* Cs4 Li1 O4 Si1(1-10) (P-1, No. 2): DFT (PBE) surface energy 0.05 J/m2
* CoBe (Pm-3m): r2SCAN meta-GGA largest atomic moment 0.51 μB, size of the spin polarisation at Fermi level 64 %
* aluminum antimonate (AlSbO$_{4}$) (R32, No. 155), (01-12) surface: r²SCAN+rVV10 ionisation energy by the slab's functional 8.85 eV, electron affinity by the slab's functional 6.31 eV
* silver aluminate (AgAlO$_{2}$) (Pna2$_{1}$, No. 33): r²SCAN+rVV10 density 5.51 g/cm³, energy above competing phases 103 meV/atom, cohesive energy 5.27 eV/atom